First-principles data

With r²SCAN with HSE06 band edges, we obtain for H$_{\mathrm{i}}$ in Al$_{17}$O$_{21}$N$_3$ (space group P1, No. 1) (in the growth limit that most favours this defect) (remark: further charges may be stable) a formation energy in the +1 charge state with the Fermi level at the valence band maximum of -1.73 eV and a formation energy in the -1 charge state with the Fermi level at the valence band maximum of 6.41 eV.

With r²SCAN with HSE06 band edges, we obtain for v$_{\mathrm{O}}$ in Bi$_2$Pt$_2$O$_7$ (space group Fd$\bar{3}$m, No. 227) (8a site (0.12, 0.12, 0.12), in equilibrium with the host's decomposition products) (remark: further charges may be stable) a formation energy in the +2 charge state with the Fermi level at the valence band maximum of -1.89 eV.

Calculations on As vacancy in Ca6Sb2AsP (space group P21/c) (in the growth that favours it most) with r²SCAN+rVV10 with HSE06 band edges yield a formation energy in the +3 charge state with the Fermi level at the valence band maximum of -0.04 eV, a formation energy in the +2 charge state with the Fermi level at the valence band maximum of -0.10 eV, a formation energy in the +1 charge state with the Fermi level at the valence band maximum of 0.67 eV, a formation energy in the 0 charge state with the Fermi level at the valence band maximum of 2.12 eV and a formation energy in the -1 charge state with the Fermi level at the valence band maximum of 4.11 eV.

With r²SCAN with HSE06 band edges, we obtain for H$_{\mathrm{i}}$ in K$_3$(CO$_3$)F (space group R$\bar{3}$c, No. 167) (in the growth limit that most favours this defect) a formation energy in the +1 charge state with the Fermi level at the valence band maximum of -0.84 eV, a formation energy in the 0 charge state with the Fermi level at the valence band maximum of 3.14 eV and a formation energy in the -1 charge state with the Fermi level at the valence band maximum of 5.69 eV.

Calculations on interstitial O in smithsonite (ZnCO3) (space group R-3c) (in the growth that favours it most) with r²SCAN with HSE06 band edges yield a formation energy in the +2 charge state with the Fermi level at the valence band maximum of 3.88 eV, a formation energy in the +1 charge state with the Fermi level at the valence band maximum of 3.44 eV, a formation energy in the 0 charge state with the Fermi level at the valence band maximum of 4.13 eV, a formation energy in the -1 charge state with the Fermi level at the valence band maximum of 6.77 eV and a formation energy in the -2 charge state with the Fermi level at the valence band maximum of 9.61 eV.

Calculations on Li$_{\mathrm{i}}$ in ErPO$_4$ (space group I4$_1$/amd, No. 141) (in the growth limit that most favours this defect) with r²SCAN with HSE06 band edges (remark: further charges may be stable) yield a formation energy in the +1 charge state with the Fermi level at the valence band maximum of -3.16 eV.

With r²SCAN with HSE06 band edges, we obtain for P on Sn's site in BeSnP2 (space group I-42d) (in the growth that favours it most) a formation energy in the +1 charge state with the Fermi level at the valence band maximum of 0.35 eV and a formation energy in the 0 charge state with the Fermi level at the valence band maximum of 1.66 eV.

Calculations on Ta vacancy in CsBa2Ta3O10 (space group P4/mmm) (site 1d at 0.5 0.5 0.5, in the growth that favours it most) with r²SCAN with HSE06 band edges yield a formation energy in the -1 charge state with the Fermi level at the valence band maximum of 8.79 eV, a formation energy in the -2 charge state with the Fermi level at the valence band maximum of 10.19 eV, a formation energy in the -3 charge state with the Fermi level at the valence band maximum of 12.03 eV, a formation energy in the -4 charge state with the Fermi level at the valence band maximum of 12.91 eV and a formation energy in the -5 charge state with the Fermi level at the valence band maximum of 14.51 eV.

With r²SCAN+rVV10 with HSE06 band edges, we obtain for v$_{\mathrm{P}}$ in Cs$_2$RbInP$_2$ (space group Ibam, No. 72) (in the growth limit that most favours this defect) a formation energy in the +3 charge state with the Fermi level at the valence band maximum of -0.06 eV, a formation energy in the +2 charge state with the Fermi level at the valence band maximum of -0.25 eV, a formation energy in the +1 charge state with the Fermi level at the valence band maximum of -0.05 eV, a formation energy in the 0 charge state with the Fermi level at the valence band maximum of 1.23 eV and a formation energy in the -1 charge state with the Fermi level at the valence band maximum of 3.15 eV.

With r²SCAN+rVV10 with HSE06 band edges, we obtain for N$_{\mathrm{S}}$ in WSeS (space group P$\bar{3}$m1, No. 164) (in the growth limit that most favours this defect) a formation energy in the 0 charge state with the Fermi level at the valence band maximum of 1.50 eV and a formation energy in the -1 charge state with the Fermi level at the valence band maximum of 1.82 eV.

With r²SCAN+rVV10 with HSE06 band edges, we obtain for O$_{\mathrm{S}}$ in beta-GaS (space group P6$_3$/mmc, No. 194) (in the growth limit that most favours this defect) a formation energy in the +1 charge state with the Fermi level at the valence band maximum of 1.25 eV, a formation energy in the 0 charge state with the Fermi level at the valence band maximum of 0.70 eV, a formation energy in the -1 charge state with the Fermi level at the valence band maximum of 3.26 eV and a formation energy in the -2 charge state with the Fermi level at the valence band maximum of 5.86 eV.

With r²SCAN with HSE06 band edges, we obtain for Mg on Y's site in YScO3 (space group P63cm) (site 4b at 1/3 2/3 0.04, in the growth that favours it most) (remark: further charges may be stable) a formation energy in the +1 charge state with the Fermi level at the valence band maximum of 1.93 eV, a formation energy in the 0 charge state with the Fermi level at the valence band maximum of 2.63 eV and a formation energy in the -1 charge state with the Fermi level at the valence band maximum of 3.65 eV.